First-principles data

r2SCAN predicts that triclinic Fe2Al2Si3 (space group P-1) has a total magnetic moment per atom of 0.00 μB/atom. r2SCAN+U predicts that triclinic Cu3ZnFe8O16 (space group P1) has a total magnetic moment per atom of 0.46 μB/atom. HSE06 gives trigonal LiFeAlH6 (space group P312) a theoretical minimum direct energy gap of 3.82 eV. r2SCAN gives hexagonal AlMo4N5 (space group P63mc) a volume per atom of 9.7 A^3/atom. r2SCAN predicts that monoclinic WMo3N6 (space group C2/m) has a total magnetic moment per atom of 0.00 μB/atom. r2SCAN predicts that monoclinic YMoSe3 (space group C2/m) has a theoretical Eg of 0.74 eV. HSE06 gives RbBeNbO4 (space group Pna21) a theoretical minimum direct energy gap of 6.18 eV. r2SCAN+rVV10 predicts that SrCoMoN3 (space group P21/c) has a theoretical minimum direct energy gap of 0.40 eV. r2SCAN+rVV10 predicts that monoclinic In4As2Se3 (space group Cc) has a theoretical minimum direct energy gap of 0.67 eV. r2SCAN gives SrPrMn2O5F (space group P21) a heat of formation of -2.93 eV/atom. r2SCAN gives tetragonal NbB (space group I41/amd) (plane: (0 0 1), along: 1 0 0) an ideal shear strength on the (001) plane along the a axis of 35.1 GPa and a shear strain at peak stress of 25 %. r2SCAN predicts that NiCuSi2 (space group P-4m2) has a density ρ of 5.64 g/cm^3, a signed distance to the hull of all other phases (positive above) of 77 meV/atom, an E_coh per atom of 4.68 eV/atom and a density of states at the Fermi energy of 0.32 per eV per atom.